We ran binary-encounter-Bethe (BEB) theory on G0W0 levels//ωB97X-D3(BJ) on gaseous Si2H5Cl (name: chlorodisilane) (remark: not checked against measurements) and found that its k_iz (Maxwellian, T_e = 2 eV) is 2.5e-16 m³/s, its k_iz (Maxwellian, T_e = 3 eV) is 2.4e-15 m³/s, its k_iz (Maxwellian, T_e = 5 eV) is 1.7e-14 m³/s and its k_iz (Maxwellian, T_e = 10 eV) is 9.1e-14 m³/s.
We ran r²SCAN on an O atom (bonded to 3 In and 1 Ga; 1.53 Å from the defect) at an O vacancy (charge +2; the missing O was bonded to 2 In, 1 Ga and 1 Zn; nearest metals Ga at 2.0 Å, In at 2.1 Å, Zn at 2.2 Å, In at 2.2 Å and In at 3.4 Å) in amorphous mixed oxide of indium, gallium and zinc in the atomic proportions 3:2:1 (remark: not checked against measurements; a learned potential made the glass; without the cell's charged background, about 0.2 eV higher per unit of positive charge; with the core hole its sign may differ) and found that its O 1s BE shift (initial state only) vs. mean O BE of the defect-free film is 0.04 eV and its initial-state O 1s core-level binding energy shift relative to the same atom in the defect-free structure is 0.13 eV.
When GaAlAs2:Zn (P-4m2, [Zn] = 6.8×10²⁰ cm⁻³, 6.25% of Al sites) (ordered alloy, periodic array of neutral dopants, at the undoped r2SCAN lattice, no spin-orbit coupling) is calculated with r²SCAN (remark: the same calculation in HSE06 missed its lab check), the theoretical host band gap change from the same number of free holes alone (jellium countercharge, no dopant atoms) is 0.013 eV, the upward shift of the absorption onset energy (pristine host, same hole density, uniform neutralising background) is 0.275 eV, the optical mass m_opt with the acceptors replaced by host atoms and jellium at the same hole count is 0.486 m0 and the unscreened plasma energy E_p of the host crystal with the same hole density compensated by jellium instead of dopant ions is 1.39 eV.
We ran r2SCAN ΔSCF on an In atom (with a share of the trapped electrons; neighbours O at 2.10, 2.29, 2.37 and 2.45 Å; H at 2.22 Å; nearest metal Ga at 2.71 Å; 1.76 Å from the defect) at an O vacancy with one H 2.8 Å away (charge -1; as H on metal; the missing O was bonded to 2 In and 2 Ga; the metals nearest to the vacant site are In at 1.8 Å, Ga at 1.9 Å, In at 2.2 Å, Ga at 2.5 Å and Ga at 3.6 Å) in amorphous In-Ga oxide (In:Ga = 2:1) (remark: not checked against measurements; a learned potential made the glass; metals trap two of the electrons, and in HSE06 such forms are almost never as stable as charge +1; includes a lasting rearrangement of the glass; without the cell's charged background, about 0.2 eV higher per unit of positive charge) and found that its In 3d core-level binding energy shift relative to the In average in the defect-free film is -0.15 eV.
When the reaction NH3(g) + C2H5* → NH2* + C2H6(g) (exchange with a surface group; the molecule's H atom bonds to the surface group's C atom, and the rest of the molecule stays on the surface) at a surface Al atom on otherwise uncovered AlN(10-10) (a neighbouring N bears H, 1.23 nm² cell) is calculated with rev-vdW-DF2//r2SCAN+rVV10 (remark: not checked against measurements), the activation energy E_a measured from the adsorbed state is 1.49 eV, the energy of the transition state with respect to the infinitely separated reactants is -0.43 eV and the E(TS) − E(adsorbed products) is 1.10 eV.
When the elementary step MoCl4* → MoCl3* + Cl* on Si-covered Mo(321) with 5.4 preadsorbed Si atoms per nm² (1.11 nm² cell) is calculated with rev-vdW-DF2 (remark: this method missed its lab check on clean surfaces' barriers; it may split as it lands), the barrier height from the adsorbed reactant to the transition state is 0.05 eV.
We ran r2SCAN+rVV10 on rescaled rev-vdW-DF2 geometries on atomic B on the stepped Rh(211) surface (1.4 B atoms/nm², most stable site) (remark: the same calculation in rev-vdW-DF2 missed its lab check on pure metals; the slab may have a lower magnetic state) and found that its energy change on dissociating gaseous BH3 into one B adatom and 3/2 H2(g) (negative if energy is released) is -2.23 eV.
When the reaction H2O2* → OOH* + H* on Ni(111) is calculated with optB88-vdW//rev-vdW-DF2 (remark: the same calculation in rev-vdW-DF2 missed its lab check; only an estimate, as no saddle converged; a reactant or product has no intact minimum; further bonds break past the saddle), the barrier height from the adsorbed reactant to the transition state is 0.52 eV and the E_TS − E(gas-phase reactant) is -0.08 eV.
When wurtzite CdS (P63mc) with In on 1.39% of the Cd sites (2.8×10²⁰ cm⁻³) (periodic array of neutral dopants, at the undoped r2SCAN+rVV10 lattice, no spin-orbit coupling) is calculated with TASK on r2SCAN geometries (remark: not checked against measurements), the Fermi level position above the conduction band edge of the undoped host in the rigid-band approximation (RBA) at the same electron count is 0.571 eV and the Fermi-level DOS of the undoped crystal in the rigid-band approximation (RBA) at the same electron density n is 8.9e+20 per eV per cm³.
When CO_S in free-standing monolayer 1T-HfS2 is calculated with HSE (remark: one charge is never the lowest in HSE06 (negative U); such values missed their lab check), the (+2/+1) level relative to the valence band maximum is 1.32 eV, the (+2/+1) level's depth below the conduction band minimum is 0.86 eV and the (+2/+1) transition level referenced to vacuum is -5.74 eV.
We ran rev-vdW-DF2 on an adlayer of CHC on Ir(100) (1.19 nm² cell) and found that its surface work function at 6.7 adsorbates/nm² is 3.80 eV, its mean Bader charge per adsorbate at 6.7 per nm² is -0.45 e, its surface work function at 7.6 adsorbates/nm² is 3.60 eV, its mean Bader charge per adsorbate at 7.6 per nm² is -0.45 e, its surface work function at 8.4 adsorbates/nm² is 3.64 eV and its mean Bader charge per adsorbate at 8.4 per nm² is -0.44 e.
We ran r²SCAN on vacancy-assisted Mn migration in AlV2C (P6_3/mmc) (on Al's site, paired with a vacancy of Al) (remark: not checked against measurements; activation energies built on it missed their lab check) and found that its migration energy in the (001) plane is 0.97 eV and its energy of the highest solute–vacancy exchange transition state above the lowest-energy solute–vacancy pair is 0.97 eV.
We ran HISS + transition-state theory with r2SCAN prefactors on O-vacancy defect in amorphous InGaZnO4 (168-atom sample no. 8) (remark: a learned potential made the glass; not checked against measurements; corrected for the glass's own relaxation; a lower path may be missing) and found that its Arrhenius pre-exponential of the diffusivity as log10(D_0 in cm²/s), q = +2, T = 100–400 °C is -1.1.
When a Ti atom (in I3Ti; bonded to 3 I, and to 4 Si and 3 Co of the surface) of reacted TiI4 (split into I3Ti (on Co and Si) and I (on Co and Si)) on bare CoSi2(111), ending in a Si-Co-Si trilayer (coverage 0.91 per nm²) is calculated with RPBE ΔSCF on r2SCAN+rVV10 geometries (remark: its lab check passed, but had no case like this; its calibration, in a metal, may not carry over; other products may be lower; less sure for a transition metal in a compound), the binding energy of the Ti 2p3/2 photoemission line (zero at the Fermi level, calibrated using one measured line) is 454.24 eV.
We ran PBE0-D3(BJ)/SMD//B3LYP-D4 with no outer waters and a literature proton hydration energy on the aqueous equilibrium [In(C2HO4)(H2O)5]²⁺ ⇌ [In(C2O4)(H2O)4]⁺ + H2O + H⁺ (ligand, in any protonation state: oxalate) (remark: the same calculation in ωB97M-V/SMD missed its lab check; the method's mean absolute error on like measurements is 4.1 log units) and found that its pKa (25 °C) is -4.2.
When migration of the H interstitial in Ta4N5 (I4/m) is calculated with RPBE on rescaled r2SCAN geometries (remark: not checked against measurements), the diffusion barrier along [001] without ZPE correction is 1.90 eV and the diffusion barrier along [001] with r2SCAN zero-point correction is 1.84 eV.
When Mn incorporated on the Ge sublattice (Mn_Ge) in argutite (GeO2) (charge -1, spin 2, about D2h symmetry, nucleus: Mn with 6 O at 1.92 to 2.04 Å, part of the defect and with the most spin) is calculated with r2SCAN on HSE06 geometries (remark: transition-metal guests' couplings missed their lab check; the orbital term is left out, and may be large), the isotropic part of the manganese-55 hyperfine interaction is -111 MHz and the uniaxial hyperfine parameter b of manganese-55 (defined by A∥ = a + 2b) is 31.9 MHz.
We ran LDA on r2SCAN+rVV10 geometries on a freestanding (-201)-oriented film of θ-phase Al2O3 (C2/m, 6 cation layers thick) (indexed on a 11.8 × 2.9 × 5.6 Å cell, 2×1 cell, with 2 HF taken up on each face per 41 Å² cell) (remark: not checked against measurements) and found that its specific surface energy (mean of both faces, relative to the crystal and free HF at 0 K) is -0.47 J/m2, its formation energy from bulk corundum (α, R-3c) and free HF molecules at 0 K is 27.1 meV per cation, its ΔE_bulk of the parent phase relative to α (corundum, R-3c) is 127.8 meV per cation and its average adsorption energy E_ads per HF molecule, referenced to the clean slab (negative if favourable) is -2.466 eV.
We ran r2SCAN+rVV10 on a metal-ferroelectric-metal stack of (001)-oriented P4mm KNbO3 and V(001) electrodes at zero bias (16 cation planes thick, ending in NbO2 below and KO above, bcc V strained to fit the film, abrupt single-domain model, polarized away from the top interface, planes counted from the interface that the polarization points away from) (remark: not checked against measurements; the electrode is strained by up to 5.8%) and found that its local density of states at the Fermi energy in cation plane 1 is 0.027 per eV per cation, its local density of states at the Fermi energy in cation plane 2 is 0.47 per eV per cation, its local density of states at the Fermi energy in cation plane 3 is 0.0045 per eV per cation, its local density of states at the Fermi energy in cation plane 4 is 0.24 per eV per cation, its local density of states at the Fermi energy in cation plane 5 is 0.0028 per eV per cation and its local density of states at the Fermi energy in cation plane 6 is 0.17 per eV per cation.
We ran optB88-vdW//rev-vdW-DF2 on the reaction Al(C2H5)3* → Al(C2H5)2* + C2H5* on Al/Ni-terminated NiAl(110) precovered with 1.2 iPr-amd per nm² (1.64 nm² cell, iPr-amd: N,N'-diisopropylacetamidinate) (remark: the same calculation in rev-vdW-DF2 missed its lab check on clean surfaces' barriers; an earlier saddle may be higher) and found that its E_TS − E(gas-phase reactant) is -0.38 eV.
When BP (space group F-43m) doped with 6.7×10²⁰ cm⁻³ C occupying 1.56% of the P sublattice (periodic array of neutral dopants, at the undoped r2SCAN lattice, no spin-orbit coupling) is calculated with HSE06 on r2SCAN geometries (remark: not checked against measurements), the penetration of the Fermi level into the valence band is 0.231 eV and the E_C − E_F is 2.155 eV.
When a single Ni atom adsorbed on Cu(110) at a biaxial strain of −3% is calculated with transition-state theory on RPBE with r2SCAN+rVV10's prefactor (remark: not checked against measurements; the prefactor is assumed, and may be tenfold off), the k_ex per path, adatom ↔ surface atom (T = 25 °C) is 7.5e+09 s⁻¹, the k_ex per path, adatom ↔ surface atom (T = 100 °C) is 2.8e+10 s⁻¹ and the k_ex per path, adatom ↔ surface atom (T = 250 °C) is 1.3e+11 s⁻¹.
When a free-standing (011) film of 8 cation layers cut from polar orthorhombic (Pca21) ZrO2 (polar axis c, with 3 × (O replaced by 2 F) on each face per 38 Å² cell) is calculated with r2SCAN+rVV10 (remark: not checked against measurements; the bare film is only metastable), the ΔIP vs. bare film (bulk VBM reference, mean of both surfaces) is 2.97 eV.
We ran r²SCAN on Ru (Fm-3m) (under a constant hydrostatic pressure of 8 GPa, in tension along [100], other stresses relaxed, stress and strain counted from the hydrostatic state) and found that its lateral strain normal to both the tensile axis and [010] at 1% elongation is -0.3 %, its lateral strain normal to both the tensile axis and [010] at 2.5% elongation is -0.8 %, its lateral strain normal to both the tensile axis and [010] at 5% elongation is -1.5 % and its lateral strain normal to both the tensile axis and [010] at 7.5% elongation is -2.1 %.